Calculated properties

The (110) surface of KInSe [Cmcm] (11.8 Å film) was studied in WC (remark: doubtful: it includes the strain energy of another functional's geometry), where its E_surf equals 0.48 J m-2.

Within HSE06, the intermetallic Ca2RhIn3(10-10) surface [P63/mmc, hexagonal] (10.2 Å film) is found to have a near-Fermi-level density of states (DOS, window half-width ≈ 0.2 eV) of 0.487 states/eV per atom.

Within rev-vdW-DF2, a Hf substitutional on La in intermetallic La2Zn3Al6 [P31m, trigonal] (1 in 6) (remark: doubtful: it includes the strain energy of another functional's geometry) is found to have a substitutional energy of 1.84 eV.

Within r²SCAN, Tl substituting for In in Ba2InReO6 [Fm-3m] (1 in 4) is found to have a unit-cell edge length a of 8.363 Å, an average of the 6 shortest interatomic distances from the doping site of 2.476 Å and a volume change per atom of 4.329 %.

Within PBEsol+SOC, a Gd substitutional on Ce in MgCu2-type CeNi2 (1 in 8) is found to have a near-Fermi-level density of states (DOS, window half-width ≈ 0.4 eV) of 2.001 states/eV per atom, a total magnetic moment per cell of 6.633 Bohr magnetons, a largest local spin magnetic moment μ_spin of 6.733 Bohr magnetons and a maximum magnitude of the site-projected orbital moment of 0.047 Bohr magnetons.

the intermetallic Nb5Cr4Fe(110) surface [P4/mmm, tetragonal] (4.3 Å film) was studied in HSE06, where its magnetic moment equals 0.94 μB/atom.

the strontium hexafluorotitanate(11-20) surface [R-3m, rhombohedral] (7.2 Å film) was studied in HISS (remark: doubtful: it includes the strain energy of another functional's geometry), where its E_surf equals 0.08 J m-2.

Within r²SCAN, the (100) surface plane of Cd3SnSe4 (cadmium tin selenide) [I-42m, tetragonal] (15.6 Å film) is found to have an E_surf of 0.60 J m-2.

The (101) surface of BaMn2Bi2 [I4/mmm] (12.9 Å film) was studied in HSEsol (remark: not the ground state; doubtful), where its workfunction equals 4.17 eV.

Within vdW-DF2, a neutral Zn vacancy (13-fold site) in NiAg2Zn5 [I4/mmm] (32-atom cell) is found to have a near-Fermi-level density of states (DOS, window half-width ≈ 0.4 eV) of 0.272 states/eV per atom.

Within r2SCAN+rVV10, C substituting for P (9-fold site) in MgCo6P4 [P-6m2] (1 in 12) is found to have a substitutional energy of 3.08 eV.

Within PET-MAD-S 1.6 (machine-learned potential), the (11-20) surface plane of RaWF6 (radium tungsten fluoride) [R-3m, rhombohedral] (11.4 Å film) is found to have an E_surf of 0.33 J m-2.

A Hg substitutional on Au in intermetallic AuAg3 [I4/mmm, tetragonal] (1 in 8) was studied in r²SCAN (remark: doubtful), where its substitutional energy equals 0.17 eV.

Within WC, the (10-10) surface plane of Sc6MoAs2 (scandium molybdenum arsenide) [P-62m, hexagonal] (12.6 Å film) (remark: doubtful: it includes the strain energy of another functional's geometry) is found to have an E_surf of 1.17 J m-2.

CrAsSe [Pca21, orthorhombic] was studied in PBEsol+DMFT, where its long-time d-shell moment in the paramagnet (maximum over sites) equals 3.244 Bohr magnetons and its largest instantaneous d-shell moment m_inst equals 3.465 Bohr magnetons.

Within r²SCAN, Ta4WCr [P4/mmm] is found to have a near-Fermi-level density of states (DOS, window half-width ≈ 0.4 eV) of 1.004 states/eV per atom.